Calculated properties

With r²SCAN+U, we obtain for Rb$_2$Co[B$_6$O$_7$(OH)$_6$]$_2$·4H$_2$O (#2) a saturation magnetization of 0.057 T.
With DFT (r2SCAN), we obtain for Hf3Cu6Ga5 (Immm) a bare conduction-electron plasma energy E$_p$ of 3.60 eV, a minimum Drude plasma frequency over polarization directions of 3.02 eV, a lowest plasmon energy of 14.94 eV, a −Re(ε)/Im(ε) at a wavelength of 633 nm of 0.03, an opaque-surface solar absorptance α$_{sol}$ of 43 % and a daylight transmittance of a 10 nm film of 28 %.
Calculations on Ti3PdN (Imma) with DFT (r2SCAN) yield a stiffness coefficient c$_{11}$ of 320 GPa, a stiffness coefficient c$_{12}$ of 107 GPa, a stiffness coefficient c$_{13}$ of 155 GPa, a stiffness coefficient c$_{22}$ of 343 GPa, a stiffness coefficient c$_{23}$ of 123 GPa and a stiffness coefficient c$_{33}$ of 335 GPa.
With DFT (r2SCAN), we obtain for ScFe$_4$Zn$_8$ (#139) an optical reflectivity R at 450 nm of 57 %, an optical reflectivity R at 550 nm of 55 %, an optical reflectivity R at 633 nm of 52 % and an optical reflectivity R at 650 nm of 52 %.
With DFT (r2SCAN), we obtain for ScVRh$_4$Ga$_2$ (#123) an electric field gradient V$_{zz}$ at Sc of -0.08 ×10²¹ V/m², an asymmetry parameter η of the Sc EFG tensor of 0.00, an absolute value of eQV_zz/h at the scandium nucleus of 0.418 MHz, a frequency of the uppermost Sc NQR line of 0.090 MHz, an electric field gradient V$_{zz}$ at V of -6.22 ×10²¹ V/m² and an asymmetry parameter η of the V EFG tensor of 0.00.
With r²SCAN+U, we obtain for K$_4$Ni$_3$O$_6$ (#1) an electron DOS mass m$_{de}$ of 21 m0, an effective density of states in the conduction band at 300 K of 2.4e+21 per cm³, a spacing of the two lowest conduction bands in the spin channel of the CBM of 0.10 eV, a m$_h$ of 26 m0, a density of states effective mass of holes of 13 m0 and an effective density of states in the valence band at 300 K of 1.2e+21 per cm³.
Calculations on Li$_3$ScF$_6$ (#165) with DFT (r2SCAN) yield a conduction-band effective mass along c of 4.2 m0.
Calculations on Nb9O21(PO4) (I-4) with DFT (r2SCAN) yield a calculated density of 4.48 g/cm3.
Calculations on Ag2ZnO2 (P43212) with DFT (r2SCAN) yield an average Bader volume of Ag of 17.8 Å^3, an average Bader volume of Zn of 10.6 Å^3 and an average Bader volume of O of 12.3 Å^3.
With DFT (r2SCAN), we obtain for La$_4$Ni$_2$Cu$_5$ (#10) a La 5d PDOS at E$_F$ (states/eV/La atom) of 1.00, a La 4f PDOS at E$_F$ (states/eV/La atom) of 0.098, a Ni 3d PDOS at E$_F$ (states/eV/Ni atom) of 0.42 and a Cu 3d PDOS at E$_F$ (states/eV/Cu atom) of 0.078.
Calculations on KMnAuS2 (Cmme) with hybrid DFT (HSE06) yield a calculated bandgap of 2.37 eV.
With DFT (r2SCAN), we obtain for Ta$_3$Nb$_2$W (#74) a colour parameter L* of 74, a redness (a*) of 3, a b* coordinate in CIELAB colour space of -2 and a CIELAB chroma C* of 3.
With DFT (r2SCAN), we obtain for La2Pd2GeP (P-6m2) an interband imaginary permittivity ε″ at 0.5 eV of 7.5, an interband imaginary permittivity ε″ at 0.75 eV of 24, an interband imaginary permittivity ε″ at 1 eV of 34, an interband imaginary permittivity ε″ at 1.25 eV of 23, an interband imaginary permittivity ε″ at 1.5 eV of 15 and an interband imaginary permittivity ε″ at 2 eV of 13.
Calculations on Fr$_2$H$_2$Po (#15) with r²SCAN+rVV10 shifted to the HSE06 gap yield a n(589 nm) at 23° from c of 2.25, a n$_b$(589 nm) of 2.28 and an index of refraction at 43° to the a-axis for a wavelength of 589 nm of 2.28.
With DFT (r2SCAN), we obtain for LaCu$_2$ScO$_2$Se$_2$ (#99) an average Bader volume of La of 18.5 Å^3, an average Bader volume of Cu of 13.2 Å^3, an average Bader volume of Sc of 10.3 Å^3, an average Bader volume of O of 12.6 Å^3 and an average Bader volume of Se of 25.9 Å^3.
With DFT (r2SCAN), we obtain for Mg3Cu4 (I4/mmm) an average Bader volume of Mg of 8.5 Å^3 and an average Bader volume of Cu of 20.0 Å^3.
With DFT (r2SCAN), we obtain for V4Mo3Cr (P4/mmm) a magnetic moment of 0.04 μ_B/atom.
Calculations on InSn2Bi (I4/mmm) with r²SCAN+rVV10 yield an incompressibility of 52 GPa.
With DFT (r2SCAN), we obtain for SrAu$_8$Bi$_3$ (#160) a shear modulus G of 22.6 GPa, a Young's modulus E of 62.7 GPa, a Poisson's ratio of 0.39, a calculated density of 14.5 g/cm3, a bulk modulus of elasticity of 94.2 GPa and a universal elastic anisotropy (A$_U$) of 0.15.
With DFT (r2SCAN), we obtain for VNi$_4$Pt (#216) a mean atomic volume of 11.6 A^3/atom.
Calculations on FeIr$_4$Zn$_2$Sn (#123) with DFT (r2SCAN) (remark: metallic, and in good metals electrons carry most of the heat) yield a Pugh's ratio B/G of 2.41, a longitudinal sound velocity v$_L$ of 4.85 km/s, a speed of sound (transverse waves) of 2.51 km/s, an average sound velocity of 2.81 km/s, a characteristic Debye temperature Θ of 344 K and a minimum phonon thermal conductivity of 0.93 W/(m·K).
Calculations on La$_8$CoRh$_2$Au (#10) with DFT (r2SCAN) yield a La 5d orbital occupancy per atom of 2.2, an occupied La 5d band centre relative to E$_F$ of -1.62 eV, a La 4f orbital occupancy per atom of 0.2, an occupied La 4f band centre relative to E$_F$ of -1.80 eV, a Co 3d orbital occupancy per atom of 7.9 and an occupied Co 3d band centre relative to E$_F$ of -1.79 eV.
Calculations on Sr2CaGa2Ge2 (Immm) with DFT (r2SCAN) (remark: metallic, and in good metals electrons carry most of the heat) yield a Pugh's ratio B/G of 1.43, a longitudinal sound velocity v$_L$ of 4.45 km/s, a speed of sound (transverse waves) of 2.68 km/s, an average sound velocity of 2.97 km/s, a characteristic Debye temperature Θ of 296 K and a minimum phonon thermal conductivity of 0.62 W/(m·K).
With hybrid DFT (HSE06), we obtain for Cs$_2$Tl$_2$Se$_3$ (#12) a calculated E$_g$^dir of 0.87 eV, a calculated energy gap including spin-orbit interaction of 0.59 eV and a calculated direct gap E$_g$,dir with spin-orbit coupling included of 0.83 eV.